DFT results

- Bi-IV, -1.6% isotropic strain within the (001) plane: GGA-PBEsol density of states within about 0.2 eV of the Fermi energy 0.572 states/eV per atom, energy relative to the unstrained structure 3.706 meV per atom, ⟨σ$_∥$⟩ (tension positive) -1.247 GPa
- InTe (F$\bar{4}$3m): PET-MAD-S 1.6 (machine-learned potential) E − E(I4/mcm) 212.9 meV per atom
- YSc$_4$N$_5$ (R$\bar{3}$m), +1% uniaxial strain parallel to [0001]: GGA-PBEsol cell volume per atom 11.9 Å³/atom
- Ge3C (P-4m2): vdW-DF (remark: without LO-TO splitting) ω$_{max}$(Γ) 502 cm⁻¹
- perovskite KNiF$_3$, -2.4% uniaxial strain parallel to [110]: PBE+U magnetic moment 0.00 μ_B/atom
- InGaS$_2$, isolated sheet, both in-plane lattice constants changed by +0.5%: GGA-PBEsol (remark: without LO-TO splitting) ω$_{max}$(Γ) 330 cm⁻¹
- Sn$_2$GeSiO$_8$ (P2/m): rigid-ion Morse (force field) cell volume per atom 10.4 Å³/atom
- ZrGeN2 (P4/mmm): GGA-PBEsol density of states within about 0.2 eV of the Fermi energy 0.389 states/eV per atom, mean Fermi speed 6.979 10⁵ m/s, G$_{VRH}$ 81.74 GPa, VRH Young's modulus 215.2 GPa, C$_{11}$ 340.1 GPa, C$_{12}$ 140.8 GPa